DFT results

DFT-PBE run on Ti₃Rb₂KP₃Br₆ (P-62m) finished: calculated band gap = 0.0 eV
DFT-PBEsol run on (010) NiPtTi₂Si₂ surface (P2₁/m), 3.7 Å thick finished: calculated band gap = 0.0 eV
DFT-PBEsol run on TiAl2 (Cmmm), (100) surface, 5.9 Å film finished: calculated band gap = 0.0 eV
DFT-PBEsol run on Pt₄Se₃STe₄, freestanding sheet finished: calculated band gap = 1.0 eV
DFT-PBEsol run on (10-11) Al₂SrSi₂ surface (P-3m1), 6.5 Å thick (remark: doubtful: the gap is so narrow that the bands may be crossed or inverted) finished: calculated band gap = 0.1 eV
DFT (LDA) run on WSTe (P-3m1) finished: calculated band gap = 0.2 eV
HSE06@PBE run on PdPtSe₂S₂ (Pc) finished: calculated band gap = 0.8 eV
HSE06@PBE run on GaInC₃N₆ (R3c) finished: calculated band gap = 3.2 eV